Computed values

| Formula | Symmetry | Case | Functional | Remark | Result |
|---|---|---|---|---|---|
| hexagonal lanthanum(III) oxide | P-3m1 | - | r2SCAN+D3(BJ)-ATM | doubtful | hole mass (harmonic mean over directions) 2.040 m_e |
| GaY2N3 | P3m1 | - | GGA-PBEsol | - | hole mass (harmonic mean over directions) 1.871 m_e; shear modulus (Hill average) 29.99 GPa; Young's modulus (Hill average) 83.20 GPa; elastic constant C11 175.7 GPa; elastic constant C12 88.79 GPa |
| Cs2ScTlCl6 | Fm-3m | +0.8% equibiaxial strain in (001) | GGA-PBEsol | - | hole mass (harmonic mean over directions) 0.664 m_e; energy relative to the unstrained cell 0.521 meV/atom; mean in-plane stress, positive in tension 0.408 GPa |
| CsCl-type caesium iodide | - | at 8 GPa | PBEsol+D3(BJ) | - | hole mass (harmonic mean over directions) 0.494 m_e |
| SnSiGe2O8 | P2/m | under +3.38% shear between [001] and [010] | LDA | - | hole mass (harmonic mean over directions) 1.425 m_e; energy relative to the unstrained cell 5.043 meV/atom; shear stress 5.109 GPa |
| Hf4SeS7 | - | 2D sheet | GGA-PBEsol | - | hole mass (harmonic mean over directions) 0.226 m_e |
| CaZnW2O8 | P2 | - | GGA-PBE | - | hole mass (harmonic mean over directions) 2.708 m_e |
| Pb2ZrTiO6 | Pmm2 | -1.2% biaxial strain in the (010) plane | r2SCAN+rVV10 | doubtful | hole mass (harmonic mean over directions) 0.574 m_e |
| Li2Co3NbO8 | R-3m | - | GGA-PBE | - | hole mass (harmonic mean over directions) 2.778 m_e |
| InAlO3 | R32 | ε_[0001] = +0.75%, uniaxial | r²SCAN | doubtful | hole mass (harmonic mean over directions) 1.741 m_e |
| niningerite (magnesium sulphide) | - | (111)-plane biaxial strain: +2.25%, cell clamped out of plane | GGA-PBE | - | hole mass (harmonic mean over directions) 0.494 m_e |
| orthorhombic silicon(IV) sulfide | Ibam | - | PBE+D3(BJ) | - | hole mass (harmonic mean over directions) 1.521 m_e |
| YAlN2 | Pmmn | - | GGA-PBE | - | hole mass (harmonic mean over directions) 0.423 m_e |
| Mg4PbSiO8 | F-43m | +1% equibiaxial strain in (111) | GGA-PBEsol | doubtful | hole mass (harmonic mean over directions) 3.402 m_e |
| SnSi7C8 | P3m1 | - | GFN1-xTB (tight binding) | - | hole mass (harmonic mean over directions) 1.220 m_e; shear modulus (Hill average) 127.0 GPa; Young's modulus (Hill average) 314.9 GPa; elastic constant C11 397.7 GPa; elastic constant C12 127.4 GPa |
| GeSi5N8 | Pm | -1% equibiaxial strain in (010) | MS2 | - | hole mass (harmonic mean over directions) 1.049 m_e |
| dicesium sodium yttrium hexachloride | Fm-3m | at 1 GPa | LDA | doubtful | hole mass (harmonic mean over directions) 1.433 m_e |
| W4Se5Te3 | Pm | - | PBE+D3(BJ) | - | hole mass (harmonic mean over directions) 1.100 m_e |
| HfZrO4 | P-4m2 | - | vdW-DF-C09 | doubtful | hole mass (harmonic mean over directions) 1.579 m_e |
| CsLiMn3O6 | C2 | - | GGA-PBEsol | doubtful | hole mass (harmonic mean over directions) 5.958 m_e |
| LiAlH4 | I41/a | -1% uniaxial strain along [001] | PBE+D3(BJ) | - | hole mass (harmonic mean over directions) 1.058 m_e |
| cotunnite hafnium dioxide | - | at 4.5 GPa | GGA-PBEsol | - | hole mass (harmonic mean over directions) 0.996 m_e |
| Cd6Te5Se | P31m | +0.8% equibiaxial strain in (0001) | GGA-PBE | - | hole mass (harmonic mean over directions) 0.144 m_e; energy relative to the unstrained cell 0.705 meV/atom; mean in-plane stress, positive in tension 0.521 GPa |
| Sb2Te3 | - | sheet, +4% uniaxial strain in its plane, at right angles to a shortest lattice vector | r2SCAN+D4 | - | hole mass (harmonic mean over directions) 0.297 m_e |
| LiGaMo2O8 | P-1 | -3.6% equibiaxial strain in (010) | r²SCAN | doubtful: two programs disagree under PBEsol | hole mass (harmonic mean over directions) 5.154 m_e |
| Sn3Se4S2 | - | 2D sheet, εyy = +2%, other strain components zero, y in-plane and ⊥ shortest lattice vector | GGA-PBEsol | - | hole mass (harmonic mean over directions) 0.415 m_e; energy relative to the unstrained cell 2.962 meV/atom; uniaxial stress, positive in tension 1.254 N/m |
| MgZnHf2O6 | R3 | -0.8% equibiaxial strain in (0001) | r²SCAN | doubtful | hole mass (harmonic mean over directions) 2.279 m_e |
| potassium hexabromoselenate(IV) | Fm-3m | ε_[111] = -1%, uniaxial | GGA-PBE | doubtful | hole mass (harmonic mean over directions) 1.147 m_e |
| InGa2AlO6 | R3 | - | r²SCAN | - | hole mass (harmonic mean over directions) 1.706 m_e |
| SiPSe3 | P21/c | - | GGA-PBE | - | hole mass (harmonic mean over directions) 1.485 m_e |
| 2H-molybdenum(IV) telluride | - | -1.5% equibiaxial strain in (0001) | optB88-vdW | doubtful | hole mass (harmonic mean over directions) 0.833 m_e |
| KAgBr2 | P-3m1 | - | rSCAN | - | hole mass (harmonic mean over directions) 1.155 m_e |